DFT-HSE06 run on substitutional Zn on the Si site near the a-SiO₂/a-InGaZnO₄ interface, model 2, 1.6 Å into the amorphous SiO2 from interface 2, at a site bonded to 4 O (remark: one site in one model; includes a wider rearrangement of the stack; involves a charge at which the stack's own anions bond to each other; not converged with the cell's size; this method missed its lab check) finished: +1/-2 trap level above the valence band edge of amorphous SiO₂ = 2.18 eV, energy from the +1/-2 transition level up to the amorphous SiO₂ CBM = 5.30 eV
DFT-HSE06 run on a Si vacancy near the interface of SiO2 on relaxed Si0.5Ge0.5(001), 8.9 Å into the Si0.5Ge0.5 from interface 2, at a site bonded to 2 Ge + 2 Si (remark: one site in one model; one charge is only metastable; a nearby site is lower; a lower state of another sort isn't counted; this method missed its lab check) finished: -3/-4 trap level above the valence band edge of amorphous SiO₂ = 5.55 eV, energy from the -3/-4 transition level up to the amorphous SiO₂ CBM = 1.92 eV